Simulation summary

With r2SCAN+rVV10, we obtain for a shorted capacitor of polar (Pca21) HfO2 (001) between W(110) electrodes (10 cation planes thick, bcc W strained to fit the film, abrupt single-domain model, polarization counted from cubic fluorite, at the interface that the polarization points away from) (remark: not checked against measurements) an areal number density of film O to electrode W contacts of 19.1 per nm², a closest O(film)···W(electrode) contact of 2.06 Å, a mean interfacial bond length between film O and electrode W of 2.18 Å, an areal number density of film Hf to electrode W contacts of 28.0 per nm², a closest Hf(film)···W(electrode) contact of 2.92 Å and a mean interfacial bond length between film Hf and electrode W of 3.43 Å.